Simulation summary

compound; case; method; remark; shortest Cl-Mo bond length between adsorbate and surface [angstrom]; shortest Ti-Mo bond length between adsorbate and surface [angstrom]; largest change in Ti–Cl bond distance upon adsorption [angstrom]
Mo(110) with adsorbed TiCl4 and no other surface species or termination layer; 0.89 intact molecules per nm²; r²SCAN+rVV10; "partly dissociated, with a bond stretched by over 18%; at best metastable, as a reacted form is lower in r2SCAN+rVV10"; 2.53; 2.56; 0.430